Compound	System	Method	Remark	Cl 2p3/2 core-level binding energy (CLBE, from the surface's pre-adsorption vacuum level, aligned to one measured peak) [eV]
bare (100)-oriented germanium surface with asymmetric dimers in a primitive (2×2) pattern	Cl atom (in Cl3Si; bonded to Si; one of 6 alike) of the adsorbed product of the step Si2Cl6 → SiCl3* + SiCl3* (SiCl3 = trichlorosilyl), θ = 0.78 nm⁻²	r²SCAN ΔSCF on r²SCAN+rVV10 geometries	its lab check passed, but had no case like this; the product may have lower forms	204.32